Simulation summary

Within G₀W₀@r²SCAN, before the exciton, Hf3GeO8 (I-42m) is found to have a one-shot GW bandgap before subtracting the exciton binding energy of 6.92 eV.

Within r²SCAN+rVV10, the (01-15) surface plane of Sb₈S₃ (R-3m) is found to have a surface energy σ of 0.50 J m⁻².

Cu₂BeSnTe₄ (I-4) was studied in r²SCAN+rVV10, where its formation energy per atom equals -0.23 eV per atom.

Er₂CBi (P6₃/mmc) was studied in r²SCAN, where its B0 equals 90 GPa.

Mg2P2Se6 (R-3) was studied in G₀W₀@r²SCAN (with r²SCAN's spin-orbit coupling added), where its computed lowest direct G₀W₀ quasiparticle gap including SOC equals 3.60 eV and its computed energy difference between the lowest direct and fundamental quasiparticle gaps (G₀W₀ including spin–orbit coupling) equals 0.00 eV.

Within r²SCAN, the (103) surface of Zr4PdCd (P4/mmm) is found to have a work function Φ of 3.99 eV.

Within r²SCAN, Sr4RhO6 (R-3c) is found to have a B0 of 105 GPa.

Heusler Mn₂VAl (Fm-3m) was studied in PBEsol, where its B0 equals 208 GPa.

ordered BiTe₀.₅S₂.₅ (Pmmn) was studied in r²SCAN+rVV10, where its average volume per atom equals 27.2 A^3/atom.

Within r²SCAN+U, Li₂CoTi₄O₄(PO₄)₄ (P1) (remark: the magnetic order is undecided) is found to have a magnetization M of 0.10 Bohr magnetons per atom.

Zr₂CoNi₆ (C2/m) was studied in r²SCAN, where its density equals 8.62 g cm⁻³, its energy relative to competing phases equals 35 meV per atom, its cohesive energy equals 5.25 eV per atom and its electronic density of states at the Fermi level N(EF) equals 0.82 per eV per atom.

Within r²SCAN+rVV10, Ag2MgSiTe4 (I-42m) (remark: with most of the surface rearranged) is found to have a degree of elongation of the equilibrium particle shape of 1, an ECS flatness of 1.235, an area-averaged γ of the equilibrium crystal shape (ECS) of 0.40 J m⁻², a formation energy ΔEf for a 5 nm crystallite of -0.192 eV per atom and a degree of sphericity of the equilibrium crystal habit of 0.91.

MgIn2SnAs4H (Cm) (no spin) was studied in r²SCAN, where its formation energy per atom equals -0.29 eV per atom.

Co₂Al₃ (P-3m1) was studied in r²SCAN, where its average volume per atom equals 13.4 A^3/atom.

MnPt₇ (Fm-3m) was studied in r²SCAN+rVV10, where its largest atomic magnetic moment equals 4.18 μB, its saturation magnetization equals 0.00 T, its absolute DOS spin polarization at EF equals 0.00 % and its energy of the lowest non-ferromagnetic order relative to the ferromagnetic state equals -51 meV per magnetic atom.

The (10-10) surface plane of 2H delafossite YCuO₂ was studied in r²SCAN, where its ionization potential equals 4.85 eV.